Q: What does DFT-HSE06 give for interstitial Ru in Ta3N5 in Cmcm (with the pure elements as reservoirs) (remark: a lower state may be missing; an unsure finite-size correction; a hybrid suits this metal reservoir poorly; not checked against measurements)?
A: The energy of formation for net charge +5 with the electron chemical potential at the VBM is -3.00 eV.

Task: estimate the r2SCAN with HSE06 band edges result for W at an interstitial site in alpha-AlF₃ in R3̄c (in the growth that favours it most, with chemical potentials relative to the elements of 0 eV for W) (remark: a lower state may be missing; not converged with the cell's size; not checked against measurements).
Answer: energy of formation for net charge 0 with the electron chemical potential at the VBM 10.67 eV and energy of formation for net charge -1 with the electron chemical potential at the VBM 19.72 eV

Q: What does r2SCAN with HSE06 band edges give for Cd on C's site in 4H-SiC in P63mc (on the 2b site with 4 Si neighbours at a mean 1.88 Å, in the growth that favours it most, with chemical potentials relative to the elements of 0 eV for Cd and -0.59 eV for C) (remark: not converged with the cell's size; not checked against measurements)?
A: The energy of formation for net charge +2 with the electron chemical potential at the VBM is 5.94 eV, the energy of formation for net charge +1 with the electron chemical potential at the VBM is 7.49 eV, the energy of formation for net charge 0 with the electron chemical potential at the VBM is 9.46 eV, the energy of formation for net charge -1 with the electron chemical potential at the VBM is 12.21 eV, the energy of formation for net charge -2 with the electron chemical potential at the VBM is 15.38 eV and the formation energy for E_F in the middle of the band gap is 9.06 eV.

Q: What does DFT-HSE06 give for Ti at an interstitial site in α-Ga₂O₃ in R3̄c (with the pure elements as reservoirs) (remark: a lower state may be missing; a hybrid suits this metal reservoir poorly; not checked against measurements)?
A: The energy of formation for net charge +3 with the electron chemical potential at the VBM is -9.43 eV and the energy of formation for net charge +2 with the electron chemical potential at the VBM is -5.76 eV.

Task: estimate the r2SCAN with HSE06 band edges result for Cr on B's site in cubic BAs in F-43m (in the growth that favours it most, with chemical potentials relative to the elements of -0.83 eV for Cr and -0.24 eV for B) (remark: not checked against measurements).
Answer: energy of formation for net charge +1 with the electron chemical potential at the VBM 2.91 eV, energy of formation for net charge 0 with the electron chemical potential at the VBM 3.55 eV, energy of formation for net charge -1 with the electron chemical potential at the VBM 5.47 eV, energy of formation for net charge -2 with the electron chemical potential at the VBM 7.16 eV and formation energy for E_F in the middle of the band gap 3.55 eV

Task: estimate the r2SCAN with HSE06 band edges result for Ni at an interstitial site in α-Al₂O₃ in R3̄c (in the growth that favours it most, with chemical potentials relative to the elements of 0 eV for Ni) (remark: a lower state may be missing; an unsure finite-size correction; not checked against measurements).
Answer: energy of formation for net charge +4 with the electron chemical potential at the VBM -4.34 eV and energy of formation for net charge +3 with the electron chemical potential at the VBM -3.85 eV

Q: What does r2SCAN with HSE06 band edges give for Ge substituting for Hf in ordered Hf₀.₅Zr₀.₅O₂ in P2₁ (an ordered alloy, in the growth that favours it most, with chemical potentials relative to the elements of -3.38 eV for Ge and -9.21 eV for Hf) (remark: not checked against measurements)?
A: The energy of formation for net charge +2 with the electron chemical potential at the VBM is -0.33 eV, the energy of formation for net charge 0 with the electron chemical potential at the VBM is 1.27 eV, the energy of formation for net charge -1 with the electron chemical potential at the VBM is 5.30 eV, the energy of formation for net charge -2 with the electron chemical potential at the VBM is 8.88 eV and the formation energy for E_F in the middle of the band gap is 1.27 eV.

Q: What does r2SCAN with HSE06 band edges give for Mg at an interstitial site in zinc-blende GaAs in F4̄3m (in the growth that favours it most, with chemical potentials relative to the elements of -0.72 eV for Mg) (remark: a lower state may be missing; not checked against measurements)?
A: The energy of formation for net charge +2 with the electron chemical potential at the VBM is 0.62 eV and the formation energy for E_F in the middle of the band gap is 1.98 eV.

Task: estimate the r2SCAN with HSE06 band edges result for Cr at an interstitial site in 2H-AlN (in the growth that favours it most, with chemical potentials relative to the elements of 0 eV for Cr) (remark: a lower state may be missing; not checked against measurements).
Answer: energy of formation for net charge +1 with the electron chemical potential at the VBM 3.73 eV, energy of formation for net charge 0 with the electron chemical potential at the VBM 8.08 eV and energy of formation for net charge -1 with the electron chemical potential at the VBM 14.22 eV

Task: estimate the r2SCAN with HSE06 band edges result for interstitial Ag in rutile TiO2 in P42/mnm (in the growth that favours it most, with chemical potentials relative to the elements of 0 eV for Ag) (remark: a lower state may be missing; the guest may have taken a host atom's site; not checked against measurements).
Answer: energy of formation for net charge +2 with the electron chemical potential at the VBM 0.11 eV, energy of formation for net charge +1 with the electron chemical potential at the VBM 1.59 eV and formation energy for E_F in the middle of the band gap 3.28 eV

Q: What does r2SCAN+rVV10 with HSE06 band edges give for Hf substituting for W in 2H-WSe₂ (in the growth that favours it most, with chemical potentials relative to the elements of -2.79 eV for Hf and 0 eV for W) (remark: not checked against measurements)?
A: The energy of formation for net charge -1 with the electron chemical potential at the VBM is 1.99 eV, the energy of formation for net charge -2 with the electron chemical potential at the VBM is 2.77 eV and the formation energy for E_F in the middle of the band gap is 1.24 eV.

Task: estimate the r2SCAN+rVV10 with HSE06 band edges result for C substituting for Se in 2H-MoSe₂ (in the growth that favours it most, with chemical potentials relative to the elements of 0 eV for C and -0.95 eV for Se) (remark: not checked against measurements).
Answer: energy of formation for net charge 0 with the electron chemical potential at the VBM 2.42 eV, energy of formation for net charge -1 with the electron chemical potential at the VBM 3.24 eV and formation energy for E_F in the middle of the band gap 2.42 eV

Q: What does r2SCAN+rVV10 with HSE06 band edges give for Sb on Se's site in GeAsSe in Pnna (in the growth that favours it most, with chemical potentials relative to the elements of 0 eV for Sb and -0.5 eV for Se) (remark: not checked against measurements)?
A: The energy of formation for net charge +1 with the electron chemical potential at the VBM is 0.51 eV, the energy of formation for net charge 0 with the electron chemical potential at the VBM is 1.08 eV, the energy of formation for net charge -1 with the electron chemical potential at the VBM is 2.43 eV and the formation energy for E_F in the middle of the band gap is 1.08 eV.

Q: What does r2SCAN+rVV10 with HSE06 band edges give for Sb substituting for Mo in 3R-MoS₂ in R3m (in the growth that favours it most, with chemical potentials relative to the elements of -0.79 eV for Sb and -2.97 eV for Mo) (remark: the defect may not keep this charge in a larger cell; not checked against measurements)?
A: The energy of formation for net charge +1 with the electron chemical potential at the VBM is 4.02 eV.

Q: What does r2SCAN with HSE06 band edges give for F on O's site in rutile GeO2 in P42/mnm (in the growth that favours it most, with chemical potentials relative to the elements of -3.29 eV for F and -2.73 eV for O) (remark: not checked against measurements)?
A: The energy of formation for net charge +1 with the electron chemical potential at the VBM is -2.24 eV and the formation energy for E_F in the middle of the band gap is -0.36 eV.

Q: What does r2SCAN with HSE06 band edges give for F substituting for As in CuAu-ordered Ga₀.₅Al₀.₅As (an ordered alloy, in the growth that favours it most, with chemical potentials relative to the elements of -5.05 eV for F and -0.9 eV for As) (remark: not checked against measurements)?
A: The energy of formation for net charge +2 with the electron chemical potential at the VBM is 1.35 eV, the energy of formation for net charge +1 with the electron chemical potential at the VBM is 2.14 eV, the energy of formation for net charge 0 with the electron chemical potential at the VBM is 2.68 eV, the energy of formation for net charge -1 with the electron chemical potential at the VBM is 4.25 eV, the energy of formation for net charge -2 with the electron chemical potential at the VBM is 5.65 eV and the formation energy for E_F in the middle of the band gap is 2.68 eV.

Q: What does r2SCAN+rVV10 with HSE06 band edges give for interstitial W in In3AlAs4 in P-43m (an ordered alloy, in the growth that favours it most, with chemical potentials relative to the elements of 0 eV for W) (remark: a lower state may be missing; not checked against measurements)?
A: The energy of formation for net charge +3 with the electron chemical potential at the VBM is 3.44 eV, the energy of formation for net charge +2 with the electron chemical potential at the VBM is 3.86 eV, the energy of formation for net charge +1 with the electron chemical potential at the VBM is 4.52 eV, the energy of formation for net charge 0 with the electron chemical potential at the VBM is 5.54 eV, the energy of formation for net charge -1 with the electron chemical potential at the VBM is 6.94 eV and the formation energy for E_F in the middle of the band gap is 4.90 eV.

Task: estimate the r2SCAN+rVV10 with HSE06 band edges result for Cu at an interstitial site in ordered GeSe₀.₇₅S₀.₂₅ in P1̄ (an ordered alloy, in the growth that favours it most, with chemical potentials relative to the elements of -0.37 eV for Cu) (remark: a lower state may be missing; the defect may not keep this charge in a larger cell; not checked against measurements).
Answer: energy of formation for net charge +3 with the electron chemical potential at the VBM 1.43 eV and energy of formation for net charge +2 with the electron chemical potential at the VBM 1.14 eV

Q: What does DFT-HSE06 give for Cl at an interstitial site in BN in F4̄3m (with the pure elements as reservoirs) (remark: a lower state may be missing; not converged with the cell's size; not checked against measurements)?
A: The energy of formation for net charge -1 with the electron chemical potential at the VBM is 23.15 eV.

Task: estimate the r2SCAN with HSE06 band edges result for Ta on Al's site in Al7BN8 in Cm (an ordered alloy, on the 4b site with 4 N neighbours at a mean 1.90 Å, in the growth that favours it most, with chemical potentials relative to the elements of -0.86 eV for Ta and -1.42 eV for Al) (remark: the host itself is unstable; the chemical potentials are unsure; the defect may not keep this charge in a larger cell; an unsure finite-size correction; not checked against measurements).
Answer: energy of formation for net charge -4 with the electron chemical potential at the VBM 23.20 eV

Task: estimate the DFT-HSE06 result for Ga substituting for Te in paratellurite (TeO₂) (with the pure elements as reservoirs) (remark: a lower state may be missing; not checked against measurements).
Answer: energy of formation for net charge -3 with the electron chemical potential at the VBM 7.80 eV

Q: What does r2SCAN+rVV10 with HSE06 band edges give for Hf on Zn's site in ZnTe in F-43m (in the growth that favours it most, with chemical potentials relative to the elements of -0.92 eV for Hf and -0.06 eV for Zn) (remark: the defect may not keep this charge in a larger cell; not checked against measurements)?
A: The energy of formation for net charge -3 with the electron chemical potential at the VBM is 9.69 eV.

Task: estimate the r2SCAN+rVV10 with HSE06 band edges result for Sn substituting for Se in As₂Se₃ in C2/m (on the 4i site with 3 As neighbours at a mean 2.64 Å, in the growth that favours it most, with chemical potentials relative to the elements of -0.92 eV for Sn and -0.2 eV for Se) (remark: not checked against measurements).
Answer: energy of formation for net charge 0 with the electron chemical potential at the VBM 1.82 eV, energy of formation for net charge -1 with the electron chemical potential at the VBM 2.46 eV, energy of formation for net charge -2 with the electron chemical potential at the VBM 3.00 eV and formation energy for E_F in the middle of the band gap 1.82 eV

Task: estimate the DFT-HSE06 result for Si on N's site in InAl7N8 in Cm (an ordered alloy, on the 2a site with 4 Al neighbours at a mean 1.94 Å, with the pure elements as reservoirs) (remark: an unsure finite-size correction; not checked against measurements).
Answer: energy of formation for net charge +5 with the electron chemical potential at the VBM -0.33 eV